compound; functional; remark; result
film of monoclinic NbAs2 (001) on cubic NbO (110); r2SCAN+rVV10; -; "work of separation 2.54 J/m²; shortest distance across 2.22 Å; contact potential 2.70 eV"
film of tetragonal TaRu (111) on hexagonal Ru (10-10); r2SCAN+rVV10; -; "work of separation 5.22 J/m²; shortest distance across 2.45 Å; contact potential -0.297 eV"
film of CuAu-I-type MnPt (001) on cubic Cu3NbS4 (100); r2SCAN+rVV10; this method failed a lab check: work of separation; work of separation 1.16 J/m²
film of body-centered cubic Li (111) on orthorhombic Ni3B (010); r2SCAN+rVV10; -; "work of separation 3.06 J/m²; shortest distance across 2.31 Å; contact potential -1.53 eV"
film of cubic SrO (100) on rhombohedral Ga2O3 (01-12); r2SCAN+rVV10; -; "work of separation 2.37 J/m²; shortest distance across 2.04 Å; interface dipole -3.06 eV"
film of hexagonal Ti (0001) on cubic V3Sb (100), lattice match 3; r2SCAN+rVV10; -; "work of separation 4.40 J/m²; shortest distance across 2.13 Å; contact potential 1.41 eV"
Pm-3m TmTl(111) on P-3m1 ThCu2P2(0001); r2SCAN+rVV10; this method failed a lab check: work of separation; work of separation 1.79 J/m²
film of cubic La2O3 (110) on cubic SrSe (100); r2SCAN+rVV10; -; "work of separation 0.620 J/m²; shortest distance across 2.41 Å; interface dipole -1.19 eV"
film of SiO2 (101) [P41212] on cubic Si (111); r2SCAN+rVV10; -; "work of separation 2.54 J/m²; shortest distance across 1.65 Å; interface dipole 2.44 eV"
film of orthorhombic CaTiO3 (100) on cubic SrTiO3 (110), lattice match 3; r2SCAN+rVV10; -; "work of separation 2.75 J/m²; shortest distance across 1.95 Å; interface dipole -0.0195 eV"
Pd(111) on TiO2-ended BaTiO3(001) (cubic perovskite structure); r2SCAN+rVV10; this method failed a lab check: a work of adhesion's change between two substrates; "work of separation 1.49 J/m²; work of adhesion (at most twice the metal's surface energy) 1.49 J/m²; contact angle 102 degrees"
film of hexagonal WC (10-10) on tetragonal MoSi2 (001); r2SCAN+rVV10; -; "work of separation 3.49 J/m²; shortest distance across 1.82 Å; contact potential 0.880 eV"
film of tetragonal Mo2B (101) on cubic LuMg (100); r2SCAN+rVV10; -; "work of separation 4.01 J/m²; shortest distance across 2.40 Å; contact potential 0.842 eV"
film of hexagonal TiSe (10-10) on tetragonal Ba4Sb2O (001); r2SCAN+rVV10; this method failed a lab check: work of separation; work of separation 0.396 J/m²
Pm-3m NdZn(100) on Pnma Sb2S3(100); r2SCAN+rVV10; this method failed a lab check: work of separation; work of separation 1.61 J/m²
film of face-centered cubic Al (110) on orthorhombic BaCl2 (001); r2SCAN+rVV10; this method failed a lab check: work of separation; work of separation 0.375 J/m²